Simulation summary

Crystal & Space group & Functional & Result \\
\hline
tetragonal LiAgPdCl6 & P4_2nm & r²SCAN & field gradient Vzz (Li) -0.029 ×10²¹ V/m²; field gradient's asymmetry (Li) 0.89; quadrupole coupling size (Li) 0.028 MHz; highest NQR line (Li) 0.016 MHz; field gradient Vzz (Ag) -2.94 ×10²¹ V/m²; field gradient's asymmetry (Ag) 0.11 \\
tetragonal SrLaZn2 & P4/mmm & r²SCAN & field gradient Vzz (Sr) -1.20 ×10²¹ V/m²; field gradient's asymmetry (Sr) 0.00; quadrupole coupling size (Sr) 8.87 MHz; highest NQR line (Sr) 1.48 MHz; field gradient Vzz (La) 5.09 ×10²¹ V/m²; field gradient's asymmetry (La) 0.00 \\
monoclinic ThVO4F & C2/m & r²SCAN & field gradient Vzz (Th) -11.1 ×10²¹ V/m²; field gradient's asymmetry (Th) 0.30; quadrupole coupling size (Th) 833 MHz; highest NQR line (Th) 246 MHz; field gradient Vzz (V) 5.09 ×10²¹ V/m²; field gradient's asymmetry (V) 0.35 \\
orthorhombic SrBiAs & Cmcm & r²SCAN+rVV10 & field gradient Vzz (Sr) -0.68 ×10²¹ V/m²; field gradient's asymmetry (Sr) 0.88; quadrupole coupling size (Sr) 4.99 MHz; highest NQR line (Sr) 0.777 MHz; field gradient Vzz (Bi) -87.5 ×10²¹ V/m²; field gradient's asymmetry (Bi) 0.03 \\
tetragonal SrNiRuB2 & I-4m2 & r²SCAN & field gradient Vzz (B) 1.16 ×10²¹ V/m²; field gradient's asymmetry (B) 0.78; quadrupole coupling size (B) 1.14 MHz; highest NQR line (B) 0.626 MHz \\
monoclinic NiPdAs4 & P2_1/c & r²SCAN & field gradient Vzz (Ni) -2.42 ×10²¹ V/m²; field gradient's asymmetry (Ni) 0.26; quadrupole coupling size (Ni) 9.50 MHz; highest NQR line (Ni) 4.80 MHz \\
orthorhombic SrCa7Co6Fe2O24 & Amm2 & r²SCAN+U & field gradient Vzz (Sr) 2.81 ×10²¹ V/m²; field gradient's asymmetry (Sr) 0.97; quadrupole coupling size (Sr) 20.7 MHz; highest NQR line (Sr) 3.17 MHz; field gradient Vzz (Fe) 1.62 ×10²¹ V/m²; field gradient's asymmetry (Fe) 0.09 \\
monoclinic K2SrPaSe4 & P2/m & r²SCAN+rVV10 & field gradient Vzz (Sr) 2.93 ×10²¹ V/m²; field gradient's asymmetry (Sr) 0.48; quadrupole coupling size (Sr) 21.6 MHz; highest NQR line (Sr) 3.54 MHz \\
Eu2FeH6 & Fm-3m & r²SCAN & field gradient Vzz (Eu) 0.00 ×10²¹ V/m²; field gradient Vzz (Fe) 0.00 ×10²¹ V/m²; field gradient Vzz (H) 0.73 ×10²¹ V/m²; field gradient's asymmetry (H) 0.00; quadrupole coupling size (H) 0.050 MHz; highest NQR line (H) 0.038 MHz \\
rhombohedral Y8CP3S4 & R-3m & r²SCAN & field gradient Vzz (C) 0.25 ×10²¹ V/m²; field gradient's asymmetry (C) 0.00; field gradient Vzz (P) 0.51 ×10²¹ V/m²; field gradient's asymmetry (P) 0.44 \\
tetragonal Ag2InAlSe4 & I-4 & r²SCAN+rVV10 & field gradient Vzz (In) -0.96 ×10²¹ V/m²; field gradient's asymmetry (In) 0.00; quadrupole coupling size (In) 18.0 MHz; highest NQR line (In) 2.99 MHz; field gradient Vzz (Al) 0.138 ×10²¹ V/m²; field gradient's asymmetry (Al) 0.00 \\
RbH2PO3Se & Cm & r²SCAN & field gradient Vzz (Rb) 2.41 ×10²¹ V/m²; field gradient's asymmetry (Rb) 0.14; quadrupole coupling size (Rb) 7.77 MHz; highest NQR line (Rb) 3.90 MHz; field gradient Vzz (H) 2.45 ×10²¹ V/m²; field gradient's asymmetry (H) 0.10 \\